formula & space group & theory & remark & result \\
\hline
CSi2 & Imma & DFT-PBEsol & - & volume 14.0 Å³/atom \\
K2LiBiCl6 & P4/mmm & PET-OMat-S (machine-learned potential) & - & lowest optical phonon at the zone centre (negative if imaginary) -93.51 cm⁻¹ \\
Cd2TiMnO6 & P4/mmm & revPBE & doubtful: it includes the strain energy of another functional's geometry & energy of formation -1.47 eV/atom \\
HfZrO4 (HZO) & I-4m2 & HSE06@PBE & - & computed smallest direct gap 6.287 eV \\